DFT results

At the r²SCAN level, Li2Sr2Mg15 in #166 shows a width of the hyperbolic energy window of 0.00 eV, a chroma C* of 1, a lightness L* of 91.2, a CIELAB red–green component of -1, a b* value of 0.0 and a minimum plasma energy over polarizations of 3.74 eV.
At the HSE level, fergusonite LaNbO4 in #15 (temperature: 300) shows a BTE-calculated κ_latt in the direction of easiest heat flow at 300 K (DFT-HSE06) of 3.45 W/m-K, an orientation-averaged phonon thermal conductivity at 300 K excluding phonon-isotope scattering (BTE with the HSE06 hybrid functional) of 3.31 W/m-K, a four-phonon scattering fraction for heat-carrying phonons at 300 K (BTE, HSE06) of 5.7 %, a cutoff MFP giving half of the total lattice thermal conductivity at 300 K by the BTE with the HSE06 hybrid functional of 9.4 nm, a κ_lat (a axis, 300 K, HSE06 BTE) of 3.45 W/m-K and a lattice thermal conductivity along the b axis at 300 K from the Boltzmann transport equation with HSE06 of 3.45 W/m-K.